Computed values

| crystal | space group | method | remark | formation energy [eV per atom] |
|---|---|---|---|---|
| ordered In0.125Ga0.875Se | P3m1 | PBEsol+D3(BJ) | doubtful: it includes the strain energy of another functional's geometry | -0.48 |